First-principles data

We ran r2SCAN on tetragonal Ag₂Mg₃Rh (space group P4/mmm) and found that its Fermi-level DOS projected onto Rh 4d orbitals (per eV per Rh atom) is 0.30 and its Fermi-level DOS projected onto Ag 4d orbitals (per eV per Ag atom) is 0.028.